DFT results

| crystal | space group | system | method | remark | result |
|---|---|---|---|---|---|
| alpha-quartz SiO<sub>2</sub> | - | K interstitial, in its lowest form at each charge | r²SCAN | a doubtful state; depends on the cell's size; not checked against measurements | Ω<sub>rel</sub> for q = -1 with E<sub>F</sub> at the valence-band maximum 56.1 Å³; relaxation volume for q = -1, E<sub>F</sub> at the CBM 41.2 Å³; formation energy shift per percent of tensile biaxial (001) strain, q = -1, at E<sub>F</sub> = E<sub>V</sub> -277 meV/%; strain derivative of the defect formation energy for uniaxial stress along [100] (tensile strain positive), charge state -1, E<sub>F</sub> at the VBM, minimum over defect orientations -172 meV/%; strain coefficient of the formation energy (tension positive) for uniaxial loading along [100] with free lateral relaxation, most positive over orientations, charge -1, Fermi level at E<sub>V</sub> -64 meV/% |
| Ag4 cluster on freestanding monolayer MoS<sub>2</sub> with one in 16 top S atoms missing | - | lowest form found, unreacted with the surface | HSE06+D3(BJ)//r²SCAN+rVV10 | the same calculation in r2SCAN+rVV10 missed its lab check; each separated part has a vacancy of its own | energy released per atom when isolated adatoms aggregate into the cluster (positive if exothermic) -0.68 eV; splitting energy into 2-atom + 2-atom adsorbed clusters 0.68 eV |
| gaseous W(CO)4(N2) | - | name: tetracarbonyl(dinitrogen)tungsten | ωB97X-D3(BJ) | - | ZPE 1.135 eV |
| unsupported 7-cation-layer HfO<sub>2</sub> (110) slab cleaved from the monoclinic P21/c phase | - | bare | r²SCAN+rVV10 | not checked against measurements; the k-mesh can miss a band edge | IP (surface with the higher vacuum level) 5.73 eV; ionisation energy I measured to the lower of the slab's two vacuum levels 5.67 eV; electron affinity (E<sub>vac</sub> − E<sub>C</sub>), higher-E<sub>vac</sub> face 1.82 eV; EA (lower-vacuum-level face) 1.76 eV; theoretical E<sub>gap</sub> (counting any surface states) 3.9 eV |
| surface reaction CH<sub>3</sub>NCH_ads → CH<sub>2</sub>NCH_ads + H_ads on HfN(100), Hf/N termination | - | - | RPBE//rev-vdW-DF2 | the program warned about an electronic state | activation energy (E<sub>a</sub>) relative to the adsorbed reactant state 1.39 eV |
| cation-codoped polar orthorhombic ZrO<sub>2</sub> containing Y (3.12% of cation sites) and Ta (3.12% of cation sites) | - | stress-free, one quasi-random Zr30YTaO64 cell, uniform polarization reversal through the tetragonal structure | r²SCAN | the same calculation in r2SCAN+rVV10 missed its lab check; real films switch at far lower fields | E<sub>c</sub>,int from the path's maximum slope, forward direction 9.9 MV/cm; intrinsic coercive field from the maximum slope of the switching path, backward 9.8 MV/cm |
| the reaction SiH2OCH(CH2N(CH3)2)(CH3)* → SiHOCH(CH2N(CH3)2)(CH3)* + H* on Cu(111) | - | - | harmonic transition-state theory on r²SCAN+rVV10//rev-vdW-DF2 | the same calculation in rev-vdW-DF2 missed its lab check on barriers | log10(k<sub>1</sub>/s⁻¹), forward step, T = 200 °C 11.8; log10(k<sub>1</sub>/s⁻¹), forward step, T = 300 °C 12.1; log10(k<sub>1</sub>/s⁻¹), forward step, T = 400 °C 12.3; log10 of the reverse reaction rate per site in s⁻¹ at unit coverages and 300 °C 11.0 |
| amorphous Al<sub>2</sub>O<sub>3</sub> with 7.2 OH groups/nm² | - | O atom (bonded to H and S; donating an H bond to O) of intact adsorbed MeSO3H, coverage 0.90 per nm² | HSE06 ΔSCF on r²SCAN+rVV10 geometries | not checked against measurements; one small patch, and a learned potential made the glass; the surface is metastable, as it has a lower form; at best metastable, as a reacted form is lower | core-level O 1s binding-energy shift (relative to O bonded to H and S in gaseous MeSO3H) -1.67 eV |
| Ir/InAs(110) (single adatom, bare surface) | - | - | HSE06//r²SCAN+rVV10 | the same calculation in r2SCAN+rVV10 missed its lab check on barriers; the adatom is metastable, as it's lower once it enters or rearranges the surface; it may sink or react before it hops; it lies within the top layers, so is no ordinary adatom | surface migration energy by the hopping mechanism, second easiest direction 1.487 eV |
| GaInZnO<sub>4</sub> | R3m | Ta at the Zn position, ordered model, charge +3, no free-carrier scattering, 1e20 defects/cm³, averaged over directions | HSE06 (partly with r²SCAN force constants) + T-matrix and Boltzmann transport | the same calculation in r2SCAN missed its lab check on dopants that give free carriers; the defect's scattering is probably a little low; the real, disordered material conducts heat much less well | LTC at 300 K with the defect modelled solely by changes in interatomic force constants 18.3 W m⁻¹ K⁻¹ |
| vacuum-separated Hf<sub>0.5</sub>Zr<sub>0.5</sub>O<sub>2</sub> (001) slab containing 2 cation planes and constructed from the non-centrosymmetric orthorhombic structure (space group Pca2_1) | - | polar axis c, Hf and Zr in alternate planes, with 1 × (F⁻ added on the positive face and O replaced by F on the negative face) per 26 Å² cell | r²SCAN+rVV10 | not checked against measurements; it may have no barrier to the lower form; only metastable | projection of the mid-slab polar displacement onto its bulk direction, normalized by the bulk magnitude 113 %; modulus of the in-plane polar displacement u<sub>IP</sub> (cations relative to anions, slab centre) 0.107 Å; u<sub>cation</sub> − u<sub>anion</sub> at the slab center, projected on the normal pointing to the positive face 0.326 Å |
| Ruddlesden-Popper phase Sr<sub>3</sub>Hf<sub>2</sub>O<sub>7</sub> | - | stress-free, space group Cmc21, the ideal Ruddlesden-Popper cell's axes a ≤ b, single domain at 0 K and fixed strain | PBEsol | not checked against measurements | large-signal ε<sub>r</sub> (E ∥ b, ±1 MV/cm) 28.7; polarisation response to a 1 MV/cm field along b, in the less polarisable sense 2.43 μC/cm2; stored energy density at 1 MV/cm along the b axis for the stiffer field polarity 1.21 J/cm³; change in polarization on applying 1 MV/cm along the softer of the ±b directions 2.47 μC/cm2; ESD at 1 MV/cm along b (softer bias polarity) 1.24 J/cm³ |
| bare Mo(110) slab | - | surface Mo atom (bonded to 10 Mo, and to Ru of the adsorbate; 0.1 Å above the adsorbate-free surface's top heavy atom) beside intact adsorbed (2,4-dimethylpentadienyl)(ethylcyclopentadienyl)ruthenium, coverage 0.89 per nm² | r²SCAN on r²SCAN+rVV10 geometries | partly dissociated, with a bond stretched by over 18% | Mo Bader charge (ground state) 0.07 e; Bader charge on Mo in the core-hole state, including the charge of the hole -0.35 e |
| Ta substituting for one Nb atom at a depth of 3.3 Å in Si-terminated NbSi<sub>2</sub>(10-12) | - | - | r²SCAN+rVV10 on rescaled rev-vdW-DF2 geometries | the same calculation in rev-vdW-DF2 missed its lab check on pure metals | ΔE<sub>sub</sub> (Ta from Ta(s), Nb to Nb(s)) 0.21 eV; energy of the impurity at this site relative to the same kind of site 4.1 Å deep (negative means more stable here) -0.01 eV |
| acid hydrolysis of the Si–N bond in the SiCN cluster model Si(CH<sub>3</sub>)<sub>3</sub>-NHSiH<sub>3</sub> by aqueous H<sub>3</sub>O⁺ | - | 3 further explicit waters, etchant at 1 mol/L, associative path | ωB97M-V/SMD//B3LYP-D4 | this method missed its lab check | Gibbs energy change ΔG for forming the prereaction complex from the separated reactants at 25 °C 5.8 kJ mol⁻¹; Gibbs free energy of the first transition state (Si-O bond formation) relative to the separated reactants at 25 °C 32.5 kJ mol⁻¹; ΔG(separated reactants → intermediate adduct) at 25 °C 28.1 kJ mol⁻¹; ΔG(separated reactants → product complex) at 25 °C -29.0 kJ mol⁻¹ |
| bare cubic TaN(100), distorted | - | surface Ta atom (bonded to 3 N, and to 2 O of the adsorbate; 0.2 Å above the adsorbate-free surface's top heavy atom) beside reacted O3 (split into 3 × O (on Ta)), coverage 0.65 per nm² | RPBE ΔSCF on r²SCAN+rVV10 geometries | its lab check passed, but had no case like this; the thin slab distorts; the surface is metastable, as it has a lower form; the slab is probably too thin, so it may be 0.4 eV off; its calibration, in a metal, may not carry over; other products may be lower | Ta 4f7/2 binding energy (referenced to the Fermi level, calibrated to one measured line) 24.36 eV |